{"compound": "wurtzite AlN", "space_group": "P63mc", "system": "Hf on Al's site next to Ti on Al's site, charge +1, spin 1/2, about Cs symmetry, nucleus: Al with 4 N at 1.88 to 1.93 Å, 2.99 Å from the atom with the most spin", "method": "DD-PBE0 on HSE06 geometries", "²⁷Al quadrupolar coupling constant [MHz]": 4.22, "net unpaired spin inside the atomic Voronoi polyhedron [electrons]": 0.008}
{"compound": "amorphous In-Ga-Zn oxide (In:Ga:Zn = 2:1:3)", "system": "O atom (bonded to 2 In and 2 Zn; 2.59 Å from the defect) at interstitial H (charge -1; as a hydroxyl; nearest metals Zn at 2.5 Å, In at 2.5 Å, Zn at 2.5 Å, Zn at 2.6 Å and In at 2.7 Å)", "method": "r²SCAN", "remark": "not checked against measurements; a learned potential made the glass; it may ionize in a larger cell; metals trap two of the electrons, and in HSE06 such forms are almost never as stable as charge +1; without the cell's charged background, about 0.2 eV higher per unit of positive charge; with the core hole its sign may differ", "O 1s binding energy shift in the initial-state approximation, relative to the O mean in the pristine film [eV]": -0.13, "O 1s BE shift (initial state only, same atom, defective minus pristine) [eV]": 0.09}
{"compound": "amorphous In-Zn oxide (In:Zn = 1:2)", "system": "O atom (bonded to 2 In and 2 Zn; 2.93 Å from the defect) at an O vacancy (charge +2; the missing O was bonded to 1 In and 3 Zn; nearest metals Zn at 2.1 Å, Zn at 2.3 Å, In at 2.6 Å, Zn at 2.9 Å and Zn at 2.9 Å)", "method": "LAK on r2SCAN geometries", "remark": "such values missed their lab check; a learned potential made the glass", "C_Q(¹⁷O) [MHz]": -2.97}
{"compound": "monoclinic Ga₂O₃", "system": "Hf–vacancy complex (Hf_{Ga}–V_{O}), on an Ga site with 6 O neighbours (mean 2.00 Å) and an O site with 4 Ga neighbours (mean 2.01 Å), total moment 1 μB at q = +2 and 0 μB at q = +1, metastable geometry at q = +2 and +1", "method": "HSE06", "remark": "one charge is never the lowest (negative U); the pair isn't bound at some charges; the host also self-traps holes; such energies were too low in their lab check", "photon energy of vertical emission on hole capture at charge +1, if radiative [eV]": 1.05, "vertical hole photoionization energy of the defect in charge state +2 [eV]": 3.50}
{"compound": "amorphous-phase La₂O₃", "system": "reaction La-O + H2 → La-H + H-O of one molecule with one La-O bond, lowest identified by screening such bonds", "method": "rev-vdW-DF2 on r2SCAN+rVV10 geometries", "remark": "the same calculation in r2SCAN+rVV10 missed its lab check on reaction energies; a learned potential made the glass; the search is unsure in glasses with a metal; the attacked bond doesn't fully break", "energy of reaction from the separated gas molecule and glass, negative when energetically favored [eV]": -0.68}
{"compound": "reaction Al(C2H5)2(EtCp)* → Al(C2H5)2* + (EtCp)* on Al-terminated NiAl(100)", "method": "RPBE//rev-vdW-DF2", "remark": "this method puts whole depositions too far uphill; an adsorbate's ring lies on the surface, and has nearly left its metal", "surface reaction energy ΔE, each adsorbate in its own cell [eV]": -1.01}
{"compound": "bare monoclinic-phase ZrO₂ (-111) substrate", "system": "C atom (bonded to 3 H and S) of intact adsorbed MeSH, surface coverage 0.75 nm⁻²", "method": "r2SCAN ΔSCF on r2SCAN+rVV10 geometries", "remark": "its lab check passed, but had no case like this; at best metastable, as a reacted form is lower", "binding energy Eb of the carbon 1s level with respect to the vacuum level of the surface without adsorbates (calibrated to one measured line) [eV]": 290.88}
{"compound": "intermediate of the gas-phase reaction Mo(N(CH3)2)4 + cyclo[NHSiH2NHSiH2] → Mo(NHSiH2NHSiH2N(CH3)2)(N(CH3)2)3", "system": "singlet, whose only reacting bonds are the old Mo-N and the old Si-N and the new Si-N, off the path; second reactant: a molecular model of a silazane ring of two Si; surface modeled: silicon nitride", "method": "ωB97X-D3(BJ)", "distance between the Si and N atoms that become bonded in the reaction [Å]": 1.80, "Mayer bond order of the Si–N bond formed in the reaction": 0.88}
{"compound": "5-atom Ni cluster on β-Si₃N₄(10-10) with 4.5 NH₂ and 4.5 NH per nm²", "method": "r2SCAN+rVV10", "remark": "this method missed its lab check; reactions weren't searched for, so a lower one may exist", "energy of the surface-bond-breaking configuration relative to the lowest-energy intact configuration [eV]": -0.87}
{"compound": "MoN", "space_group": "Pnma", "system": "Be on Mo's site", "method": "optB86b-vdW on r2SCAN geometries", "remark": "not checked against measurements; the perfect host can distort, which makes this less sure", "heat of solution of beryllium (references: bulk Be and bulk Mo) [eV]": 0.42}
{"compound": "a single Ag adatom at an A step (with a square microfacet) of Ir(111)", "method": "transition-state theory on PBEsol with r2SCAN+rVV10's prefactor", "remark": "the same calculation in r2SCAN+rVV10 missed its lab check on barriers", "jump rate per path parallel to the step at its foot, 25 °C [s⁻¹]": 290000, "jump rate per path parallel to the step at its foot, 100 °C [s⁻¹]": 7.5e+06, "jump rate per path parallel to the step at its foot, 250 °C [s⁻¹]": 3.1e+08, "jump rate per path parallel to the step at its foot, 400 °C [s⁻¹]": 2.4e+09}
{"compound": "missing aluminum atom near the interface of Al₀.₅Ga₀.₅N coherently grown on GaN(0001)", "system": "interface 2: N-polar GaN(000-1) in contact with Al₀.₅Ga₀.₅N, site 1.0 Å into Al₀.₅Ga₀.₅N with 4 N neighbours", "method": "TASK", "remark": "one site in one model; a broken-symmetry spin state; the same calculation in HSE06 missed its lab check", "effective correlation energy U (negative for negative-U behavior), charge state 0 [eV]": 0.82}
{"compound": "a-InZnO (In:Zn = 2:1)", "system": "O atom (bonded to 2 In and 2 Zn; 3.80 Å from the defect) at interstitial H (charge -1; as a hydroxyl; nearest metals Zn at 2.1 Å, Zn at 2.4 Å, In at 2.7 Å, In at 2.8 Å and In at 2.9 Å)", "method": "LAK on r2SCAN geometries", "remark": "such values missed their lab check; a learned potential made the glass; it may ionize in a larger cell; metals trap two of the electrons, and in HSE06 such forms are almost never as stable as charge +1", "C_Q(¹⁷O) [MHz]": 2.10}
{"compound": "Na-In co-doped wurtzite ZnO with 25% Na and 25% In on the cation sites", "system": "fully relaxed, one Zn₂₄Na₁₂In₁₂O₄₈ SQS, uniform switching through the layered hexagonal (P6_3/mmc) structure", "method": "LDA", "remark": "not checked against measurements", "ferroelectric switching barrier [meV per formula unit]": 18.8, "E_reversed − E_initial (dopants fixed in place) [meV per formula unit]": -4.7}
{"compound": "rutile (TiO₂)", "system": "Ir-on-Ti substitution (Ir_{Ti}), charge +1, spin 1, about D2h symmetry, nucleus: Ir with 6 O at 1.91 to 1.97 Å, part of the defect and with the most spin", "method": "DD-PBE0 on HSE06 geometries", "net unpaired spin inside the atomic Voronoi polyhedron [electrons]": 1.104}
{"compound": "surface reaction Rh(CH₂CHCH₂)₃(ads) + H(ads) → Rh(CH₂CHCH₂)₂(ads) + CH₃CHCH₂(ads) on Rh(211) bearing 11.2 preadsorbed H per nm²", "system": "cell cross-section 1.78 nm^2", "method": "harmonic transition-state theory on r2SCAN+rVV10//rev-vdW-DF2", "remark": "the same calculation in rev-vdW-DF2 missed its lab check on clean surfaces' barriers; a lower path, on which other bonds change too, may exist; the barrier may be too low, as DFT didn't follow the whole path; the slab's lower magnetic state isn't used; may be too fast, as any rise to the separated fragments isn't counted", "lg(kf/s⁻¹) at 200 °C, site-normalised, unit coverages": 7.6, "lg(kf/s⁻¹) at 300 °C, site-normalised, unit coverages": 8.8, "lg(kf/s⁻¹) at 400 °C, site-normalised, unit coverages": 9.6}
{"compound": "reaction Ru(C6H6)(tmm)* → Ru(C6H6)* + tmm* on Ru(0001) precovered with 3.1 tmm per nm²", "system": "1.59 nm² cell, tmm: trimethylenemethane", "method": "r2SCAN+rVV10//rev-vdW-DF2", "remark": "the same calculation in rev-vdW-DF2 missed its lab check on clean surfaces' barriers; the clean surface's value is doubtful; only an estimate, as no saddle converged; it binds differently on the clean surface", "difference in gas-referenced transition-state energy between the covered and clean surfaces (covered − clean) [eV]": 6.02}
{"compound": "(-111) facet of monoclinic HfO₂ hydroxylated to 2.3 terminal and 2.3 bridging OH sites per nm²", "system": "band of the symmetric Mo-O stretch of O bonded to Hf and Mo (one mode per cell) at the reacting site after the step O-H* + MoO2Cl2 → O-MoO2Cl* + HCl, supercell cross-section 1.3 nm²", "method": "rev-vdW-DF2", "remark": "the product may have lower forms", "bond length averaged over the stretching bonds [Å]": 1.770}
{"compound": "zinc-blende GaP", "space_group": "F-43m, no. 216", "system": "Sn-on-P substitution (Sn_{P}), charge 0, spin 1/2, about C1 symmetry, nucleus: Sn with 4 Ga at 2.52 to 2.66 Å, part of the defect and with the most spin", "method": "PBEsol on HSE06 geometries", "net unpaired spin inside the atomic Voronoi polyhedron [electrons]": 0.214}
{"compound": "pristine Mo(100) after an uptake of 2.5 Cl atoms nm⁻²", "system": "recoil ejection of Cl from the surface, outward normal impulse on an outermost chlorine atom bound to the surface via 2 molybdenum neighbors, recoil energy 4.989 eV, one trajectory in a 0.79 nm² simulation cell at 0 K", "method": "r2SCAN molecular dynamics", "remark": "the fragment may still share charge with the slab where its flight was stopped", "ΔE_pot(t = 10.13 fs) [eV]": 0.74, "ΔE_pot(t = 22.11 fs) [eV]": 1.87, "ΔE_pot(t = 36.32 fs) [eV]": 2.80, "ΔE_pot(t = 50.33 fs) [eV]": 3.37, "ΔE_pot(t = 70.07 fs) [eV]": 3.79}
{"compound": "α-cristobalite SiO₂(101) with a single-silanol density of 4.9 nm⁻²", "system": "band of the O-H stretch of weakly hydrogen-bonded OH bonded to Hf and Si (one mode per cell) at the reacting site after the step Hf-O-H* + TiCl4 → Hf-O-TiCl3* + HCl (earlier: HfCl4 binds at O-H and loses Cl as HCl, then H2O replaces the grafted group's Cl with OH, releasing HCl (three times)), supercell cross-section 1.6 nm²", "method": "r2SCAN+rVV10", "remark": "such values missed their lab check in r2SCAN+rVV10; the product may have lower forms", "harmonic vibrational wavenumber ν̃ [1/cm]": 3536, "harmonic wavenumber after deuteration (H → D) [1/cm]": 2576}
{"compound": "wurtzite GaN", "space_group": "P63mc", "system": "Ca on Ga's site next to Mn on Ga's site, net spin 3 μB at charge 0 and 4 μB at charge -1", "method": "r²SCAN", "remark": "this method missed its lab check", "charge-state transition level (0/-1) referenced to the VBM [eV]": 1.27, "charge-state transition level (0/-1) under the CBM [eV]": 1.09}
{"compound": "clean NiSi(010) slab (Miller indices referred to the Pnma cell with b shortest)", "system": "surface Si atom (bonded to 4 Ni and Si, and to Ge of the adsorbate; level with the adsorbate-free surface's top heavy atom) beside intact adsorbed GeCl4, surface coverage 0.89 nm⁻²", "method": "PBEsol ΔSCF on r2SCAN+rVV10 geometries", "remark": "its lab check passed, but had no case like this; the thin slab distorts; the surface is metastable, as it has a lower form; partly dissociated, with a bond stretched by over 18%; at best metastable, as a reacted form is lower", "Si 2p3/2 core-level binding energy (CLBE, Fermi-level reference, aligned to one measured peak) [eV]": 99.62, "Si 2p3/2 BE shift from the substrate signal [eV]": -0.14}
{"compound": "a-GaZnO (Ga:Zn = 5:1)", "system": "O atom (of a hydroxyl; neighbours Ga at 1.88 Å (which has 4 O), Ga at 1.91 Å (5 O); H at 0.997 Å; 1.0 Å from the defect) at interstitial H (charge +1; as a hydroxyl; nearest metals Ga at 2.5 Å, Ga at 2.6 Å, Ga at 2.6 Å, Ga at 2.7 Å and Ga at 3.3 Å), 1 eV broadening applied, energy calibrant: measured ZnO peak", "method": "r2SCAN with half a core hole", "remark": "such values missed their lab check; a learned potential made the glass; includes a lasting rearrangement of the glass", "O K-edge absorption onset at a cross section of 0.25 Mb [eV]": 533.80, "centroid energy of the O K-edge absorption spectrum between 528 and 548 eV [eV]": 540.73, "position of the 1st of 3 absorption peaks at the O K edge [eV]": 535.6, "energy position of oxygen K-edge XANES peak 2 of 3 [eV]": 538.2, "E_peak (O K-edge absorption, peak 3 of 3) [eV]": 542.0}